Calculated properties

* Zn4W2TiSc5 (I4mm): HSE06 (remark: doubtful: the cell and its end members may not have kept one structure) energy of mixing ΔE_mix (reference states: Ti3WZn2 and Sc3WZn2, both in space group P4/mmm) -20.53 meV/atom
* ScTi5W2Zn4 (I4/mmm): PET-OMat-S (machine-learned potential) (remark: doubtful: the cell and its end members may not have kept one structure) energy of mixing ΔE_mix (reference states: Ti3WZn2 and Sc3WZn2, both in space group P4/mmm) -29.85 meV/atom